* RbZnSb [P-6m2]: r²SCAN+rVV10 bulk modulus 30 GPa
* Pt3 Si1 Y2 [P$\bar{1}$]: r2SCAN formation energy -1.28 eV/atom